Computed values

hexagonal SnPtMg<sub>2</sub>(0001) slab in P6<sub>3</sub>/mmc, 8.4 Å thick film by GGA-PBEsol → surface energy σ 1.0 J m⁻²
tetragonal VNbTi(110) slab in P4/nmm, 6.7 Å thick film by r²SCAN+rVV10 → surface energy σ 2.4 J m⁻²
Nb2FePd(110) slab in P4/mmm, #123, 7.9-Å-thick slab by MACE-MPA-0 (machine-learned potential) → surface energy σ 1.9 J m⁻²
scheelite-type scandium vanadate(001) slab, 7.9 Å thick film by r²SCAN → surface energy σ 0.7 J m⁻²
monoclinic Ni<sub>2</sub>Co<sub>5</sub>(001) slab in C2/m, 16.2 Å thick film by vdW-DF2 (remark: doubtful: it includes the strain energy of another functional's geometry) → surface energy σ 1.9 J m⁻²
tetragonal hafnium germanate (HfGeO<sub>4</sub>) in P-42<sub>1</sub>m, (100) surface plane, 4.6 Å thick film by rSCAN (remark: doubtful: it includes the strain energy of another functional's geometry) → surface energy σ 1.3 J m⁻²
Au2InSn in Pmmn, (100) surface, 8.5 Å film by r²SCAN+SOC (remark: doubtful: it includes the strain energy of another functional's geometry) → surface energy σ 0.8 J m⁻²
tetragonal Pd<sub>2</sub>La<sub>2</sub>O<sub>5</sub>(101) slab in P4<sub>2</sub>/m, 8.5 Å thick film by GGA-PBEsol → surface energy σ 1.4 J m⁻²
rhombohedral Ga<sub>2</sub>Ru<sub>3</sub>V<sub>3</sub>(11-20) slab in R3m, 4.2 Å thick film by GGA-PBEsol → surface energy σ 2.3 J m⁻²
orthorhombic NiHfP(010) slab in Pnma, 3.7 Å thick film by TM (remark: doubtful: it includes the strain energy of another functional's geometry) → surface energy σ 2.5 J m⁻²
Cu2AlTeSe2 in Cmc21, (100) surface, 5.9 Å film by r²SCAN → surface energy σ 0.4 J m⁻²
tetragonal GaCoMo(110) slab in I4mm, 13.7 Å thick film by HSE (remark: doubtful: it includes the strain energy of another functional's geometry) → surface energy σ 1.7 J m⁻²